Simulation summary

Crystal & System & Theory & Remark & Result \\
\hline
formation of Rh(acac)* and acac* from Rh(acac)2* on Rh(100) & acac: acetylacetonate & harmonic transition-state theory on r2SCAN+rVV10//rev-vdW-DF2 & the same calculation in rev-vdW-DF2 missed its lab check on barriers; DFT didn't follow the whole path & 200 °C forward rate constant, log10(k/s⁻¹) 5.8; 300 °C forward rate constant, log10(k/s⁻¹) 7.3; 400 °C forward rate constant, log10(k/s⁻¹) 8.3; log10 of the reverse rate constant in s⁻¹ at 300 °C, per site at unit coverages 5.4 \\
ZrO2(-111) (monoclinic, clean surface) & C atom (bonded to 2 C and 2 Co) of intact adsorbed dicobalt hexacarbonyl tert-butylacetylene, at a coverage of 0.75/nm² & r2SCAN ΔSCF on r2SCAN+rVV10 geometries & not checked against measurements; at best metastable, as a reacted form is lower; less sure, as electrons probably drifted into a level that the hole pulls down & core-level C 1s binding-energy shift (relative to C bonded to 2 C and 2 Co in gaseous CCTBA) -1.33 eV; final-state (screening) part of the C 1s shift (relative to C bonded to 2 C and 2 Co in gaseous CCTBA) -0.90 eV \\
rock-salt magnesium oxide & interstitial P atom (P_i), q = -1 & DFT (r2SCAN) & - & on-site IFC of P (softest axis) 21.6 eV/Å²; on-site IFC of P (intermediate axis) 21.6 eV/Å²; maximum principal value of the onsite force-constant tensor Φii of the phosphorus atom 41.5 eV/Å² \\
adsorbate-free Ge(100) with buckled Ge-Ge dimers in a p(2×2) arrangement & C atom (bonded to H, 2 C and Ru; C-C 1.44 to 1.49 Å, C-Ru 2.22 Å; one of 2 alike) of intact adsorbed Ru(EtCp)2, at a coverage of 0.78/nm² & r2SCAN ΔSCF on r2SCAN+rVV10 geometries & its lab check passed, but had no case like this; partly dissociated, with a bond stretched by over 18% & EB(C 1s) (adsorbate-free surface E_vac = 0, calibrated to one experimental line) 288.98 eV \\